DFT results

Q: What does PBEsol give for VTaTi2C4 (R-3m, #166) (remark: without LO-TO splitting)?
A: The maximum zone-center phonon frequency (no LO-TO splitting) is 734 cm^-1.

Task: estimate the WC result for wurtzite zinc selenide (biaxially strained by -3% in the (10-10) plane).
Answer: computed E_g^dir 1.435 eV
When unstrained ZnSe (wurtzite, P63mc) is measured, the band gap is 2.8 eV.

Task: estimate the HSE06 result for PtIrTi4 (P4/mmm, #123).
Answer: electronic density of states near the Fermi level (within about 0.2 eV) 0.397 states/eV per atom, G_Hill 97.90 GPa, Hill Young's modulus E_H 251.0 GPa, stiffness matrix element C11 323.9 GPa, stiffness matrix element C12 127.2 GPa and stiffness matrix element C13 148.3 GPa

Q: What does mBEEF give for B2 PdMn (Pm-3m, #221) (biaxially strained by +1% in the (110) plane) (remark: not the ground state)?
A: The magnetic moment per atom is 2.3 Bohr magnetons per atom.

Task: estimate the PBEsol result for CdThNAs (R-3m, #166) (+0.75% axial strain in the [11-20] direction).
Answer: average volume per atom 20 Å³/atom

Q: What does M05-2X give for Cd2YAsO6 (R3)?
A: The computed E_g^dir is 7.049 eV.

Q: What does r2SCAN give for Al3GaInP5 (Imm2, #44) (biaxially strained by +1% in the (001) plane)?
A: The longest P bond length in the first coordination shell is 2.529 Å and the ε_zz (z normal to the (001) plane) is -0.992 %.

Q: What does r2SCAN give for ScAg2F5 (Immm, #71) (at 6 gigapascals) (remark: without LO-TO splitting)?
A: The maximum zone-center phonon frequency (no LO-TO splitting) is 559 cm^-1.

Task: estimate the PET-OMat-S (machine-learned potential) result for Ti2GaN (R-3m).
Answer: average volume per atom 13 Å³/atom

Task: estimate the PBEsol result for AlB3N2As2 (Cmm2, #35).
Answer: electronic density of states near the Fermi level (within about 0.4 eV) 0.223 states/eV per atom and highest zone-center phonon frequency of the computed cell 847.5 cm^-1

Q: What does LDA give for SnHgAg2S4 (I-42m, #121) (remark: doubtful: it includes the strain energy of another functional's geometry)?
A: The enthalpy of formation is -0.3 eV atom⁻¹.

Q: What does MACE-MPA-0 (machine-learned potential) give for TaRhAl (Imma) (remark: without LO-TO splitting)?
A: The maximum zone-center phonon frequency (no LO-TO splitting) is 448 cm^-1.